Calculated properties

Q: What does vdW-DF give for HfWMo2Te8 in #5 (remark: doubtful: the cell and its end members may not have kept one structure)?
A: The energy of mixing from WMoTe4 and HfMoTe4 in the Cmm2 structure is 23.72 meV/atom.

Q: What does HSE06 hybrid DFT give for InAg in #194?
A: The density of states within about 0.2 eV of the Fermi level is 0.402 states/eV per atom and the mean Fermi velocity is 11.37 10⁵ m/s.

Q: What does HSE12s give for SrCO3 in R3m (+1% uniaxial strain along [1-100])?
A: The calculated smallest direct gap is 6.913 eV, the energy relative to the unstrained cell is 0.477 meV/atom and the uniaxial stress, positive in tension is 1.182 GPa.

Task: estimate the HSE06 hybrid DFT result for Sr3CaZn2 in P4/mmm.
Answer: formation energy -0.1 eV per atom